Computed values

r2SCAN+U predicts that MnHfF$_{6}$ [Fm$\bar{3}$m, No. 225] has a magnitude of the spin contribution to the manganese magnetic moment in the presence of SOC of 4.28 Bohr magnetons. r2SCAN meta-GGA gives PuRuB$_{2}$ [Pnma, No. 62] a magnitude of the spin contribution to the plutonium magnetic moment in the presence of SOC of 3.95 Bohr magnetons, a magnitude of the spin contribution to the ruthenium magnetic moment in the presence of SOC of 0.22 Bohr magnetons and a total m$_{s}$ (with SOC) of 4.07 μB per formula unit. r2SCAN+rVV10 predicts that Rb$_{2}$LaUSe$_{4}$ [P2/m, No. 10] has a magnitude of the spin contribution to the uranium magnetic moment in the presence of SOC of 2.56 Bohr magnetons. r2SCAN+U gives double perovskite La$_{2}$CoPtO$_{6}$ a magnitude of the spin contribution to the cobalt magnetic moment in the presence of SOC of 2.56 Bohr magnetons. r2SCAN+rVV10 predicts that CoInTiTe$_{3}$ [P2$_{1}$/m, No. 11] has a magnitude of the spin contribution to the cobalt magnetic moment in the presence of SOC of 1.80 Bohr magnetons. r2SCAN meta-GGA predicts that Rb4Pa3NpO12 [Im-3m] has a magnitude of the spin contribution to the neptunium magnetic moment in the presence of SOC of 1.71 Bohr magnetons. r2SCAN meta-GGA predicts that CeOs4B4 [P42/n] has a magnitude of the spin contribution to the cerium magnetic moment in the presence of SOC of 0.36 Bohr magnetons. r2SCAN+rVV10 predicts that Sr3EuN2I2 [P3m1] has a magnitude of the spin contribution to the europium magnetic moment in the presence of SOC of 6.66 Bohr magnetons and a total m$_{s}$ (with SOC) of 6.98 μB per formula unit.